Q: What does HISS give for a pair made of a P-for-Si substitution and a Ge-for-Si substitution in β-silicon nitride (spin magnetic moments of 1 and 0 μB in charge states -2 and -3, respectively) (remark: it has rearranged away from the named sites; one charge is never the lowest (negative U); the pair isn't bound at some charges)?
A: The mass-weighted displacement ΔQ between the charge states (-2/-3) is 2.23 amu^½ Å and the largest displacement of an atom between the charge states (-2/-3) is 0.28 Å.

Task: estimate the harmonic transition-state theory on rev-vdW-DF2 result for the reaction Sc(Me-amd)3* → Sc(CH3NC(CH3)NCH2)(Me-amd)2* + H* on Sc/Si-terminated ScSi(010) (axes c < a < b) (Me-amd: N,N'-dimethylacetamidinate) (remark: this method missed its lab check on barriers).
Answer: log10 of the forward rate constant in s⁻¹ (200 °C) 3.8, log10 of the forward rate constant in s⁻¹ (300 °C) 5.6, log10 of the forward rate constant in s⁻¹ (400 °C) 6.8, log10 of the backward rate constant in s⁻¹ (300 °C, per site at unit coverages) 4.2 and log10 of the reaction probability per collision from the gas (300 °C) 0.0

Q: What does PBEsol on rescaled r2SCAN geometries give for an additional B atom in a-TiSi (in one cell, at the highest saddle of the easiest endless path, with nearby atoms Si 1.93, Si 2.01, Ti 2.27, Ti 2.38, Ti 2.42, Ti 2.58, Ti 2.85 Å away, without zero-point energy) (remark: not checked against measurements; for H in metallic glasses such barriers are mostly above the measured ones; a learned potential made the glass)?
A: The activation energy of permeation (per atom, from α-rhombohedral B) is 1.33 eV and the activation energy of diffusion is 2.13 eV.

Q: What does r2SCAN + harmonic transition-state theory give for a Si•(Si₂Ge) dangling bond near the SiO2/Si0.5Ge0.5(001) interface with the Si0.5Ge0.5 held to the Si in-plane lattice (0.8 Å into the Si0.5Ge0.5 from interface 2, total charge +1, reaction: Si-H + H on an anion → bare Si + H2) (remark: one path at one site in one model; the reactants have a lower arrangement; only H's modes are counted; no tunnelling; the same calculation in HSE06 missed its lab check)?
A: The kinetic isotope effect on the forward rate, hydrogen over deuterium (at 125 °C) is 2.8 and the kinetic isotope effect on the forward rate, hydrogen over deuterium (at 400 °C) is 2.0.

Q: What does r²SCAN give for F at the (21-31) twin boundary in hcp Ru (solute at its minimum-energy site, area per solute 0.93 nm²)?
A: The shortest F-Ru distance from the solute is 2.09 Å, the Bader charge of the F solute is -0.71 e and the Voronoi volume of the F solute is 14.2 Å³.

Q: What does GGA-PBEsol give for a pair made of a F interstitial and Al at a substitutional site in diamond-cubic germanium (space group Fd-3m, #227) (at the measured lattice, charge 0, C1 but nearly Cs symmetry, local vibrational mode: the 2nd highest of 4, an asymmetric Ge-Al-Ge stretch) (remark: the cell may be too small)?
A: The harmonic wavenumber (64-site cell, one k-point) is 396 cm-1.

Task: estimate the r2SCAN+rVV10 result for the reaction P (adatom) + As (top layer) → P (top layer) + As (adatom) (incorporation of an adatom) on bare InAs(110) surface (1.57 nm² slab cell).
Answer: Bader charge of the P atom (as an adatom) -0.46 e and Bader charge of the P atom (in the top layer) -0.81 e

Task: estimate the r2SCAN-D4/SMD//B3LYP-D4 result for the aqueous cleavage of the Si-Ge bond of Si(OH)2-Ge on an edge of a ten-atom cage cut from silicon and capped with H, as on a (100) face, with Si elsewhere (a cluster model of SiGe) by HF2⁻ (3 further explicit waters, etchant at 1 mol/L, associative path) (remark: this method missed its lab check; ωB97M-V's barriers for Ge and SiGe are far above those from measured etch rates).
Answer: Gibbs energy barrier at 25 °C (largest rise from the reactants or any minimum reached first) 33.6 kJ/mol and log10 of the Eyring rate per bond in s⁻¹ (25 °C, 1 mol/L of etchant) 6.9